r2SCAN+rVV10 gives an interstitial H defect in the near-interface region of an amorphous SiO2/monolayer MoS2 stack (0.4 Å into the monolayer MoS2 from interface 1, bonded to 1 O at charge +1, bonded to 1 H at charge -1, Fermi level at the VBM of monolayer MoS2, against H2 molecules) (remark: one site in one model; includes a wider rearrangement of the stack; its depth differs with its charge; not checked against measurements) a defect formation energy E_f for q = +1 of 0.02 eV.

r2SCAN + T-matrix gives a nickel-for-gallium substitution in β-gallium oxide in C2/m (octahedral Ga site, charge -1, 2 unpaired electrons) (remark: not checked against measurements; the defect's scattering is probably a little low; a charged defect's resonance can depend on the cell's size; leaves out scattering by the defect's spin or reorientation) a lowest phonon scattering resonance frequency (sharp or broad) from phase-shift analysis of 5.1 THz.

rev-vdW-DF2 predicts that a 6-atom Nb cluster on hydroxylated α-Al2O3(0001), with 15.3 bridging OH per nm² (lowest form found, unreacted with the surface) (remark: the same calculation in r2SCAN+rVV10 missed its lab check; may include a change of the surface itself; rests on an intact structure that is metastable against reacting with the surface; the program warned about an electronic state) has an Eb = (E_slab + n E_atom − E_cluster/slab)/n of 4.88 eV.

RPBE//r2SCAN+rVV10 gives the reaction O-H* + O-AlBr2* → (O)2AlBr* + HBr (later ligand exchange; following O-H* + AlBr3 → O-AlBr2* + HBr; the grafted Al is bonded to one O and one OH of the surface) on amorphous SiO2 with 4.1 OH per nm² (1.45 nm² cell) (remark: r2SCAN+rVV10 missed its lab check on barriers; one patch of a glass that a learned potential made) an activation barrier of 1.24 eV.

HSE06 ΔSCF on r2SCAN+rVV10 geometries predicts that a Hf atom (bonded to 4 Br, and to F of the surface) of intact adsorbed HfBr4 on β-Si3N4(0001) surface with 6.0 F and 6.0 NH per nm² (coverage 0.67 per nm²) (remark: its lab check passed, but had no case like this; its calibration, in a metal, may not carry over; less sure for a transition metal in a compound) has a Hf 4f7/2 core-level binding energy (CLBE, from the surface's pre-adsorption vacuum level, aligned to one measured peak) of 22.88 eV.

r2SCAN-D4//ωB97X-D3(BJ) gives the fragmentation of an isolated MoF5(NiPr2) molecule into MoF5⁻ and NiPr2 upon electron attachment (remark: not checked against measurements) a thermodynamic energy threshold E_thr at 0 K of -0.70 eV.

r2SCAN+rVV10 on rescaled r2SCAN geometries predicts that a bromine interstitial defect in tungsten mononitride in Pm-3m (Br takes a site of N and pushes that atom out, under 1 bar each of HBr and H2, if no compound forms) (remark: not checked against measurements; the lowest interstitial has a host atom off its site, which may take a high barrier to reach; in the undisturbed crystal it would dissolve less, bind to vacancies much more strongly and perhaps move faster; the small cell strains the interstitial, raising its energy) has a log₁₀ ceq (dissolved Br atoms per host atom, T = 100 °C) of -80.9, a log₁₀ ceq (dissolved Br atoms per host atom, T = 400 °C) of -46.8 and a log₁₀ ceq (dissolved Br atoms per host atom, T = 800 °C) of -31.0.

r2SCAN gives tungsten carbide in P-6m2 (WC-type structure, under a constant hydrostatic tension of 2 GPa, in tension along [2-1-10], other stresses relaxed, stress and strain counted from the hydrostatic state) a lowest vibrational frequency of a small supercell strained 20% in tension (rigid translations removed, imaginary shown as negative) of 3.35 THz.